First-principles data

Ni2As2O7 (space group P1); r²SCAN+U shifted to the HSE06 gap; direct-transition absorption onset at α = 1 × 10⁴ cm⁻¹ 4.72 eV; calculated offset of the absorption onset above the band gap 0.39 eV; direct-transition absorption onset at α = 10 × 10⁴ cm⁻¹ 5.33 eV; direct absorption coefficient at 589 nm 0.00 per μm; limiting efficiency of a 0.5-micrometre-thick solar cell based on the direct absorption spectrum 0.0 %
AuSn$_2$Sr (space group P2$_1$/m); r2SCAN; bare intraband plasma frequency ħω_p 4.09 eV; lowest principal unscreened plasma frequency 2.30 eV; lowest volume plasmon energy E$_p$ 11.86 eV; solar absorptance α$_s$ (opaque) 45 %; luminous transmittance T$_{lum}$ for a 10 nm thin film 28 %; hyperbolic window width 0.00 eV
La$_2$Pt$_3$ScSn$_4$ (space group P$\bar{4}$m2); r2SCAN; N_5d(E$_F$) of La in states/(eV·La atom) 0.43; N_4f(E$_F$) of La in states/(eV·La atom) 0.085; N_3d(E$_F$) of Sc in states/(eV·Sc atom) 0.68; N_5d(E$_F$) of Pt in states/(eV·Pt atom) 0.23; N_5s(E$_F$) of Sn in states/(eV·Sn atom) 0.046; N_5p(E$_F$) of Sn in states/(eV·Sn atom) 0.28
C12H22Si2 (space group P21/c); r²SCAN+rVV10; energy spacing of the two uppermost valence bands 0.03 eV
CuSi$_3$Sr$_2$ (space group Fmmm); r2SCAN; N_4d(E$_F$) of Sr in states/(eV·Sr atom) 0.14; N_3d(E$_F$) of Cu in states/(eV·Cu atom) 0.029; N_3p(E$_F$) of Si in states/(eV·Si atom) 0.12
La5BiS4 (space group C2/m); r²SCAN+rVV10; interband contribution to ε$_2$ at 3 eV 4.8; interband contribution to ε$_2$ at 5 eV 5.5
As$_2$Ba$_6$Br$_3$Rh (space group C2/m); r²SCAN+rVV10; electron effective mass m* 2.10 mₑ
CsSbS6 (space group P21/c); r²SCAN+rVV10; mean Cs Bader volume 38.3 Å³; mean Sb Bader volume 25.4 Å³; mean S Bader volume 27.4 Å³
CrHfNbO$_6$ (space group P4$_2$nm); r²SCAN+U; band gap pressure coefficient -8.5 meV/GPa; calculated V(dE_g/dV) 1.89 eV; calculated hydrostatic deformation potential of the lowest direct gap (dE/d ln V) 1.50 eV; logarithmic derivative of the magnetic moment with respect to volume 0.22; bulk modulus B 222 GPa
As$_3$La$_6$P$_2$Se (space group C2/m); r²SCAN+rVV10; bulk elastic modulus 75 GPa
FeKNp$_2$S$_4$ (space group Cmcm); r2SCAN; largest on-site spin moment (sphere-integrated) 3.59 μ_B
Ge$_3$O$_2$Sc$_4$Y$_2$ (space group I4/mmm); r2SCAN; shortest Sc–O bond length 2.15 Å; shortest Y–O bond length 2.40 Å; shortest Sc–Ge bond length 2.79 Å